DFT results

According to rev-vdW-DF2, the surface reaction cyclo[C(CH₃)(SiH₂)CHCHCHCH]* → cyclo[C(CH₃)(SiH)CHCHCHCH]* + H* over the Si-terminated (210) facet of HfSi (axes b < c < a) (remark: not checked against measurements) has a ΔEr (each adsorbed species calculated separately) of 0.05 eV. According to LAK on r2SCAN geometries, an O atom (bonded to 1 Ga and 2 Zn; 3.94 Å from the defect) at an O vacancy holding one H (charge -1; as H on metal; the missing O was bonded to 2 Ga and 1 Zn; nearest metals Zn at 1.7 Å, Ga at 1.9 Å, Zn at 2.5 Å, Zn at 3.0 Å and Ga at 3.1 Å) in amorphous Ga-Zn oxide (Ga:Zn = 1:1) (remark: such values missed their lab check; a learned potential made the glass; metals trap two of the electrons; includes a lasting rearrangement of the glass) has a C_Q (e²qQ/h) of ¹⁷O of 4.31 MHz. According to r²SCAN, H_i in a-In-Sb-O (In:Sb = 5:1) (EF at the CBM, referenced to ½H₂) (remark: a learned potential made the glass; not checked against measurements) has a site-to-site variation (standard deviation) of ΔHf for the defect with charge +1 of 0.25 eV and a standard deviation of the formation energy over sites in charge state -1 (only hydride configurations counted for charge -1) of 0.19 eV. At the r²SCAN level, an O atom (bonded to 1 In and 2 Ga; 2.78 Å from the defect) at an O vacancy (charge 0; the missing O was bonded to 1 In and 3 Ga; nearest metals Ga at 1.6 Å, Ga at 1.7 Å, Ga at 2.3 Å, In at 2.7 Å and Ga at 3.2 Å) in amorphous indium gallium oxide with an atomic In:Ga ratio of 1:2 (remark: such values missed their lab check; a learned potential made the glass) shows a C_Q (e²qQ/h) of ¹⁷O of 5.60 MHz and a ηQ of 0.48. According to GGA-PBEsol, the band of the O-H stretch of hydrogen-bonded OH bonded to two Hf (the higher in wavenumber of 2 such; one mode per cell) at the reacting site after the step O-H* + (O)2HfCl2* → (O)3HfCl* + HCl (earlier: HfCl4 binds at O-H and loses Cl as HCl, then the grafted group loses Cl as HCl to another O-H; one surface proton had also moved) on hydroxylated monoclinic HfO2(001), with 7.6 bridging OH per nm² (1.1 nm² cell) (remark: such values missed their lab check in r2SCAN+rVV10; the product may have lower forms) has a harm. freq. of 3156 cm^-1. According to r2SCAN+rVV10, a tetragonal P4mm PbTiO₃(001) ferroelectric capacitor with Ag(001) electrodes under short-circuit boundary conditions (film of 16 cation planes ending in TiO₂ below and PbO above, silver (fcc) electrodes adopting the film's in-plane lattice, abrupt single-domain model, polarized toward the top interface by spontaneous reversal from the opposite polarity, planes counted from the interface P points away from) (remark: not checked against measurements; the electrode is strained by up to 5.0%) has a DOS at the Fermi level in cation layer 7 of 9e-06 per eV per cation, a DOS at the Fermi level in cation layer 8 of 1.3e-05 per eV per cation, a DOS at the Fermi level in cation layer 9 of 8e-06 per eV per cation, a DOS at the Fermi level in cation layer 10 of 0.00011 per eV per cation, a DOS at the Fermi level in cation layer 11 of 0.00018 per eV per cation and a DOS at the Fermi level in cation layer 12 of 0.0012 per eV per cation. According to r²SCAN, manganese replacing silicon at the Frank partial dislocation bordering an inserted extra plane in Si (Fd-3m, cubic) (Burgers vector 1/3⟨111⟩, line along ⟨110⟩, fault plane (111), core structure: 5/7 ring, with every atom fourfold, one defect per 15.4 Å of line) has a shortest interatomic distance from Mn in the bulk crystal (charge state 0) of 2.41 Å, a Löwdin charge of Mn in the bulk, charge state 0 of 0.85 e, a Hirshfeld moment on the Mn atom in the bulk crystal (q = 0) of 3.49 μ_B and a ΔV_rel (bulk, q = 0) of 2.8 Å^3. According to HSE, a substitutional C impurity at the B site adjacent to a substitutional S impurity at the N site in c-BN (lowest-energy configuration for each charge state) (remark: not checked against measurements) has a lowest eigenvalue of the elastic dipole tensor in charge state +1, with the Fermi level at the VBM (positive for lattice expansion) of 19.3 eV, an elastic dipole P_mid (intermediate eigenvalue, positive for outward expansion of the crystal), charge +1, EF = VBM of 19.3 eV and a maximum principal elastic dipole, charge +1, EF − E_VBM = 0 (positive for expansion) of 31.6 eV.